Simulation summary

Q: What does DFT (r2SCAN) give for CuZrTe2 (P3m1, No. 156)?
A: The magnetization M is 0.20 μB/atom.